ScAgSbS4 (#74)
functional: r2SCAN meta-GGA
bulk modulus K: 68 GPa

PdSiTe4 (C2/m)
functional: r²SCAN+rVV10
interband ε2 averaged over 800–2500 nm: 28

RuPrO3 (#62)
functional: r2SCAN meta-GGA
elastic constant C44: 39.6 GPa
elastic constant C55: 97.2 GPa
elastic constant C66: 78.1 GPa

ZrFeAl3 (Pnma)
functional: r2SCAN meta-GGA
PDOS(EF) of zirconium 4d orbitals per eV per atom of Zr: 0.76
PDOS(EF) of iron 3d orbitals per eV per atom of Fe: 0.67
PDOS(EF) of aluminum 3p orbitals per eV per atom of Al: 0.14

ZnSrBaO3 (#63)
functional: r2SCAN meta-GGA
a-axis electron effective mass: 0.37 m0
electron m* (∥ c): 0.39 m0
electron effective mass me* along the b direction: 0.55 m0

TiZrSc3 (#38)
functional: r2SCAN meta-GGA
shear modulus G: 37.7 GPa
modulus of elasticity in tension: 95.2 GPa
negative ratio of transverse to axial strain: 0.26
mass per unit volume: 3.97 g/cc
bulk modulus (K): 66.8 GPa
universal anisotropy factor AU: 0.36

Ga2Pd2SrBa (#164)
functional: r2SCAN meta-GGA
imaginary dielectric function ε2 (interband only) at 0.5 eV: 90
imaginary dielectric function ε2 (interband only) at 0.75 eV: 39
imaginary dielectric function ε2 (interband only) at 1 eV: 16
imaginary dielectric function ε2 (interband only) at 1.25 eV: 19
imaginary dielectric function ε2 (interband only) at 1.5 eV: 14
imaginary dielectric function ε2 (interband only) at 2 eV: 7.4

Ga6Y2Ba (#191)
functional: r2SCAN meta-GGA
unscreened Drude plasma frequency ħω_p: 3.39 eV
smallest principal value of unscreened ħω_p: 3.05 eV
energy of the lowest-lying plasmon: 12.53 eV
plasmonic quality factor −ε1/ε2 at 633 nm: 0.06
opaque-surface solar absorptance α_sol: 52 %
luminous transmittance T_lum for a 10 nm thin film: 36 %

C8H10ClN3O2 (#2)
functional: r²SCAN+rVV10
formation energy from the elements: -0.3 eV/atom

TcCoLaO6 (#149)
functional: r²SCAN+U
formation energy from the elements: -2.1 eV/atom

CaTiSbP3O12 (#161)
functional: r2SCAN meta-GGA
non-SOC r2SCAN band gap: 2.58 eV

IrCdTeO6 (#163)
functional: r2SCAN meta-GGA
magnetic moment on the iridium atom: 0.45 μ_B

NiLa2 (#63)
functional: r2SCAN meta-GGA
unscreened Drude plasma frequency ħω_p: 3.54 eV
smallest principal value of unscreened ħω_p: 3.21 eV
energy of the lowest-lying plasmon: 10.70 eV
plasmonic quality factor −ε1/ε2 at 633 nm: 0.41
opaque-surface solar absorptance α_sol: 35 %
luminous transmittance T_lum for a 10 nm thin film: 25 %

CsZnCmS3 (Cmcm)
functional: r²SCAN+rVV10
a-axis electron effective mass: 0.61 m0
electron effective mass me* along the b direction: 2.4 m0
electron m* (∥ c): 2.5 m0

K2CdBr4 (P21)
functional: r²SCAN+rVV10
valence-band separation Ev1 − Ev2: 0.00 eV

C10H20O3S2 (P-1)
functional: r²SCAN+rVV10 shifted to the HSE06 gap
RI at 589 nm (32° from the c axis): 1.64
real part of the refractive index at 589 nm with the electric field 18° off the b axis: 1.68
refractive index for 589 nm light polarised at an angle of 42° to the a-axis: 1.72

Pt4SrAs6 (#15)
functional: r2SCAN meta-GGA
⟨V_Bader⟩(Sr): 17.9 Å^3
⟨V_Bader⟩(Pt): 22.4 Å^3
⟨V_Bader⟩(As): 18.4 Å^3

CsAgPu2S4 (Cmcm)
functional: r²SCAN+rVV10
centroid of the occupied Pu 5f PDOS (E_VBM = 0): -1.15 eV
electron occupation of the 3p subshell per sulfur atom: 4.7
centroid of the occupied S 3p PDOS (E_VBM = 0): -3.36 eV

BN (#216)
functional: r2SCAN meta-GGA
⟨V_Bader⟩(B): 1.5 Å^3
⟨V_Bader⟩(N): 10.3 Å^3

ScO (P63/mmc)
functional: r2SCAN meta-GGA
formation energy from the elements: -3.1 eV/atom

Ir2ZrSn (P63/mmc)
functional: r2SCAN meta-GGA
electron occupation of the 4d subshell per zirconium atom: 2.9
band center ε_4d − EF of occupied Zr states: -2.59 eV
electron occupation of the 5d subshell per iridium atom: 8.1
band center ε_5d − EF of occupied Ir states: -2.92 eV
electron occupation of the 5s subshell per tin atom: 1.3
band center ε_5s − EF of occupied Sn states: -8.50 eV

Ti2AlCa3Si3O14F (#2)
functional: r2SCAN meta-GGA
mean atomic volume: 11 A^3/atom

PtLaSi (#198)
functional: r2SCAN meta-GGA
optical reflectivity R at 450 nm: 49 %
optical reflectivity R at 550 nm: 54 %
optical reflectivity R at 633 nm: 55 %
optical reflectivity R at 650 nm: 54 %

KNaTl2Cl8 (I-4)
functional: r²SCAN+rVV10
mn* parallel to the (001) plane: 0.55 m0
electron m* (∥ c): 0.78 m0